Computed values

Compound; Theory; Remark; E_exch, barrier for swapping with a top-layer atom [eV]
a single Rh adatom on Mo(100); RPBE; "the same calculation in r2SCAN+rVV10 missed its lab check on barriers; probably depends on the cell's size"; 0.973
adsorbed Ru monomer on a pseudomorphic Ag double layer on W(110); r²SCAN+rVV10; "not checked against measurements; a lower route may have been missed; the adatom is partly embedded, or the surface buckles under it; probably depends on the cell's size; the added element's arrangement is assumed"; 0.805